{"compound": "InGaZnO4 (R3m) with Y on 11.1% of the Zn sites (1.4×10²¹ cm⁻³)", "system": "crystal with Ga and Zn in separate layers, periodic array of neutral dopants, at the undoped r2SCAN lattice, no spin-orbit coupling", "method": "TASK on r2SCAN geometries", "remark": "the same calculation in HSE06 missed its lab check", "calculated carrier-induced bandgap shift at matched electron density (undoped host, uniform neutralising background) [eV]": -0.034, "increase in the optical gap ΔE_g,opt (undoped host, equal electron density in jellium) [eV]": 1.243, "electron optical effective mass (undoped host, same electron concentration, jellium background) [m0]": 0.473, "unscreened ω_p of the jellium-compensated pristine host at equal electron concentration [eV]": 1.99}